DFT-r2SCAN run on orthorhombic SrNi2Ga3 (space group Cmcm) finished: mean Bader charge (Sr) = 1.31 e, mean Bader charge (Ni) = -0.47 e, mean Bader charge (Ga) = -0.12 e